First-principles data

gas-phase dissociation GaMe2(OH) → GaMe2 + OH by B2GP-PLYP-D3(BJ)//ωB97X-D3(BJ) (remark: not checked against measurements) -> D_0 4.69 eV
the gas-phase silylation Zn(CH3)2 + Si2H6 → Zn(SiH3)(CH3) + SiH3CH3 by transition-state theory with Eckart tunneling on CCSD(T)//ωB97X-D3(BJ) (remark: not checked against measurements; its basis overbinds saddles with such heavy atoms, so the barrier is probably too low) -> log10 k at 100 °C (high-pressure limit, k in cm³ molecule⁻¹ s⁻¹) -36.1, log10 k at 200 °C (high-pressure limit, k in cm³ molecule⁻¹ s⁻¹) -31.4, log10 k at 300 °C (high-pressure limit, k in cm³ molecule⁻¹ s⁻¹) -28.3, log10 k at 400 °C (high-pressure limit, k in cm³ molecule⁻¹ s⁻¹) -26.1
gaseous Cu(nacnac)(CO), name: carbonyl(N,N'-dimethyl-2,4-pentanediiminato)copper by ωB97M-V//ωB97X-D3(BJ) (remark: not checked against measurements) -> VIE 6.74 eV, IP_ad 6.59 eV
reaction Ta((CH3)3CNH)(NH2)* → Ta((CH3)3CNH)(NH)* + H* on N-terminated ε-TaN(10-11) by RPBE//rev-vdW-DF2 -> energy barrier for the surface reaction from the adsorbed initial state 0.96 eV
bare (100) face of TiN, trimethoxy(phenyl)silane adsorbed, simulation cell cross-section 1.16 nm² by optB88-vdW//r²SCAN+rVV10 (remark: not checked against measurements; crowded by its periodic images) -> molecular ΔE_ads (negative for binding) -2.27 eV
A15 triniobium aluminide by r2SCAN meta-GGA (remark: not checked against measurements; the lattice has imaginary phonons at 295 K in one or more functionals) -> ballistic conductance per unit area across the (001) plane 0.944 ×10¹⁵ S/m², ballistic conductance per unit area across the (110) plane 1.00 ×10¹⁵ S/m², ballistic conductance per unit area across the (111) plane 1.02 ×10¹⁵ S/m², mean ballistic G/A, averaged over all planes 0.995 ×10¹⁵ S/m²
reaction ZrCl3(NSi2H6)(g) + e⁻ → ZrCl2(NSi2H6)(g) + Cl⁻(g) by PBE0-D3(BJ)//ωB97X-D3(BJ) (remark: not checked against measurements) -> thermochemical threshold E_th(0 K) 1.43 eV
polar orthorhombic (Pca21) ZrO2 with Sc on 6.25% of the cation sites and compensating vacancies on 1.56% of the O sites, (001) film at +1% biaxial strain, one quasi-random Zr30Sc2O63 cell, uniform polarization reversal with the polar and spacer layers swapping roles by HSE06 on r²SCAN+rVV10 geometries (remark: not checked against measurements) -> polarization switching barrier 32.9 meV per formula unit
Al(CH3)BrCl(ads) → Al(CH3)Cl(ads) + Br(ads) on Al-terminated γ-TiAl(110) by harmonic transition-state theory on rev-vdW-DF2 (remark: this method missed its lab check on barriers) -> log10(k_1/s⁻¹), forward step, T = 200 °C 11.2, log10(k_1/s⁻¹), forward step, T = 300 °C 11.4, log10(k_1/s⁻¹), forward step, T = 400 °C 11.6, log10 of the backward rate constant in site⁻¹ s⁻¹ at 300 °C and unit coverages 12.0, log10 of the fraction of gas-phase collisions with the surface that lead to reaction at 300 °C 0.0
CaP2Pd2 [I4/mmm, No. 139], at the r2SCAN equilibrium geometry by HSE06 hybrid DFT -> product of bulk resistivity and electron mean free path for current along a, with constant mean free path 16.3 ×10⁻¹⁶ Ω m², product of bulk resistivity and electron mean free path for current along c, with constant mean free path 9.84 ×10⁻¹⁶ Ω m², ratio λ/⟨σ⟩ of mean free path to direction-averaged conductivity (constant λ) 13.4 ×10⁻¹⁶ Ω m²
P at the (20-21)[1-210] symmetric tilt boundary in hexagonal close-packed Ru, solute in place of Ru, solute density per area 1.39 nm⁻² by r²SCAN + Landauer transport (remark: this method missed its lab check on pure metals' clean boundaries; may not be converged) -> change in specific resistance relative to the clean grain boundary 0.070 fΩ m², area-normalized resistance 0.536 fΩ m², ⟨R⟩, average electron reflection probability 44.6 %, Landauer conductance per unit area 0.8321 ×10¹⁵ S/m²
amorphous HfO2 between W(110) electrodes with 6.2 more O per nm², model's 3 Hf atoms bonded to eight O in the amorphous HfO2 in a stack by PBEsol on r²SCAN geometries (remark: atoms' shifts narrowly missed their lab check; one small model of the interface; the stack has a lower, rebuilt form; the shift's zero is unsure by a few tenths of an eV; the frozen core made Hf's shifts 21% too large in test molecules) -> mean Hf 4f initial-state CLS with respect to the average line position 3–5.5 Å from the metal in a-HfO2 0.26 eV, minimum initial-state Hf 4f binding energy minus the mean value in the amorphous HfO2 layer 3–5.5 Å from the metal 0.20 eV, upper end of the range of initial-state Hf 4f XPS shifts relative to the mean line 3 to 5.5 Å away from the metal in amorphous HfO2 0.33 eV
an O vacancy in amorphous In-Ga-Zn oxide (In:Ga:Zn = 2:1:2), 161-atom sample no. 2, Fermi level at the conduction band minimum, against ½O2 by DD-PBE0 (remark: a learned potential made the glass; not checked against measurements) -> formation energy of the most stable site plus percolation barrier for migration, charge +2 3.93 eV
H-passivated Si(100)-2×1 surface with H–Si–Si–H dimers, ordered monolayer of the alkyne C12H5F17 (Si-H* + R-C≡CH → Si-CH=CHR*, R = 1H,1H,2H,2H-perfluorodecyl) by r²SCAN+rVV10 on rev-vdW-DF2 geometries (remark: this kind of calculation missed its lab check) -> energetically most favourable coverage on a per-molecule basis, of 2.26 and 3.38 3.38 molecules/nm²
monoclinic ZrO2, space group P21/c, doped with gadolinium (6.25% of cation sites) and containing 1.56% compensating oxygen vacancies, epitaxially strained to the (001) plane of the polar phase at -3% biaxial strain, in its own lowest-energy orientation, single Zr30Gd2O63 SQS by r²SCAN+rVV10 (remark: the monoclinic phase is strongly distorted) -> Born effective charge Z* of Gd (average) 3.99 e, Born effective charge Z* of Zr (average) 5.28 e, Born effective charge Z* of O (average) -2.64 e
loss of one H atom from adsorbed CH3C to the Al/Ni-terminated NiAl(110) surface, leaving CH2C* and H* by rev-vdW-DF2 (remark: not checked against measurements) -> ΔE_rxn (species adsorbed separately) 0.25 eV